GGA-PBEsol gives ScBi2O4Br (P4/mmm) a volume per atom of 16 Å³/atom. GGA-PBEsol gives Ga2S2Se (Cc) (-3% biaxial strain in the (001) plane) an E_strained − E_unstrained of 9.720 meV/atom and an average in-plane normal stress (+ tensile, − compressive) of -2.584 GPa. GGA-PBEsol gives C2Nb2V (R-3m) a lowest optical phonon frequency at Γ (imaginary shown as negative) of 133.6 cm⁻¹, an ab-plane electron-phonon resistivity at 300 K of 18.32 uOhm cm, an e-ph resistivity at 300 K (I ∥ c) of 15.46 uOhm cm, an electron-phonon coupling constant λ of 0.367 and an electron mean free path (EMFP) at 300 K of 7.972 nm. r²SCAN predicts that AlAs3GaIn (Pmm2) has an a-axis length of 4.109 Å, a b of 12.34 Å, a c lattice constant of 5.815 Å, a volumetric mass density of 4.913 g cm⁻³ and an avg. NN distance r_NN of 2.486 Å. MS0 predicts that IrNb3Ni2 (P4/mmm) has a volume per atom of 14 Å³/atom. HSE06+D3 predicts that boron monoselenide (BSe) (P-3m1) (remark: without LO-TO splitting) has a highest optical phonon frequency at Γ of 1053 cm⁻¹. r²SCAN gives Ga2Zr (P6/mmm) (remark: doubtful) a mean Fermi speed of 4.828 10⁵ m/s. LDA+SOC predicts that CaSb2S4 (R-3m) (remark: doubtful: it includes the strain energy of another functional's geometry) has a ΔE_f of -0.9 eV atom⁻¹.